Computed values

formula & symmetry & theory & result \\
\hline
copper indium hafnium sulfide CuInHfS3 & P2_1/m & r2SCAN & average Bader charge of Cu 0.44 e; average Bader charge of In 0.76 e; average Bader charge of Hf 2.20 e; average Bader charge of S -1.13 e \\
Sr6Bi2AsI3 & C2/m & r²SCAN+rVV10 & average Bader charge of Sr 1.44 e; average Bader charge of Bi -1.96 e; average Bader charge of As -2.05 e; average Bader charge of I -0.88 e \\
NiWO4 (nickel(II) tungstate) & C2/m & r²SCAN+U & average Bader charge of Ni 1.42 e; average Bader charge of W 3.10 e; average Bader charge of O -1.13 e \\
Pd2Si (palladium silicide) & Pnma & r2SCAN & average Bader charge of Pd -0.42 e; average Bader charge of Si 0.85 e \\
barium scandium fluoride Ba2ScF8 & C2/m & r2SCAN & average Bader charge of Ba 1.74 e; average Bader charge of Sc 2.26 e; average Bader charge of F -0.72 e \\
Sr-Pd-Al compound SrPd2Al2 & I4/mmm & r2SCAN & average Bader charge of Sr 1.39 e; average Bader charge of Pd -2.24 e; average Bader charge of Al 1.55 e \\
sodium yttrium plutonium oxide Na2YPuO6 & R3 & r²SCAN+U & average Bader charge of Na 0.89 e; average Bader charge of Y 2.26 e; average Bader charge of Pu 2.78 e; average Bader charge of O -1.14 e \\
silver gold telluride Ag5AuTe6 & P-1 & r²SCAN+rVV10 & average Bader charge of Ag 0.16 e; average Bader charge of Au -0.22 e; average Bader charge of Te -0.10 e \\
Fr5AgO2Se & P4/mmm & r²SCAN+rVV10 & average Bader charge of Fr 0.77 e; average Bader charge of Ag 0.21 e; average Bader charge of O -1.30 e; average Bader charge of Se -1.45 e \\
cesium strontium protactinium selenide Cs3Sr2PaSe6 & C2/m & r²SCAN+rVV10 & average Bader charge of Cs 0.77 e; average Bader charge of Sr 1.51 e; average Bader charge of Pa 2.21 e; average Bader charge of Se -1.26 e \\
V-Ni-Al compound VNiAl2 & P4/mmm & r2SCAN & average Bader charge of V 0.23 e; average Bader charge of Ni -2.12 e; average Bader charge of Al 0.95 e \\
Ca-Zn-Sn compound Ca2Zn3Sn6 & Cmcm & r2SCAN & average Bader charge of Ca 1.39 e; average Bader charge of Zn -0.13 e; average Bader charge of Sn -0.40 e \\
Y-Ag-Au-Zn compound YAgAuZn & F-43m & r2SCAN & average Bader charge of Y 1.75 e; average Bader charge of Ag -0.62 e; average Bader charge of Au -1.26 e; average Bader charge of Zn 0.12 e \\
Pt-Zn-Ga compound Pt9Zn2Ga & P4/mmm & r2SCAN & average Bader charge of Pt -0.29 e; average Bader charge of Zn 0.81 e; average Bader charge of Ga 1.01 e \\
lead bismuth indium chloride PbBiInCl6 & P-31c & r²SCAN+rVV10 & average Bader charge of Pb 1.34 e; average Bader charge of Bi 1.75 e; average Bader charge of In 0.85 e; average Bader charge of Cl -0.66 e \\
Ca-Sc-Zn compound CaSc2Zn6 & P6/mmm & r2SCAN & average Bader charge of Ca 1.31 e; average Bader charge of Sc 1.53 e; average Bader charge of Zn -0.73 e \\